Simulation summary

[WC] NbTiCrN3 [P3m1, #156]: density of electronic states g(E) within roughly 0.2 eV on either side of the Fermi level = 0.400 states/eV per atom, spin polarization around the Fermi energy = -8.36 %, largest single-site spin moment (m_max) = 2.088 Bohr magnetons